First-principles data

B0.48Zn0.27Al0.25O1.365 glass; r2SCAN with HSE06's shift (remark: a learned potential made the glass); calculated Tauc optical gap: 5.07 eV; index of refraction at 633 nm: 1.640